The reaction O-H* + PH2(tBu) → O-PH(tBu)* + H2 (PH2(tBu) = (tert-butyl)phosphine) on methylated amorphous SiO2 with 2.8 × 10¹⁴ Si-CH3/cm² and 1.4 × 10¹⁴ OH/cm² (SiOCH model) (lateral cell area: 1.45 nm²) was studied in rev-vdW-DF2//r²SCAN+rVV10 (remark: r2SCAN+rVV10 missed its lab check on barriers; one patch of a glass that a learned potential made; the slab may have a lower form), where its activation barrier from the adsorbed state equals 2.72 eV and its ΔE_TS (vs. separated reactants) equals 2.09 eV. Within ωB97M-V//r²SCAN+rVV10 with a CCSD(T) cluster correction, the reaction Si-H* + SiMe3(NMe2) → Si-SiMe3* + HNMe2 (ligand exchange on a hydrogen-ended surface) on H-terminated Si(100)-(2×1) with one H per dimer atom (1.18 nm² slab cell) (remark: not checked against measurements) is found to have an activation energy from the adsorbed state of 1.27 eV, a relative energy of the transition state (zero = separated reactants) of 0.77 eV, a barrier for the back reaction of the adsorbed products of 1.04 eV and an energetic span δE, max(E_j − E_i) with state j after state i, desorption included of 1.27 eV.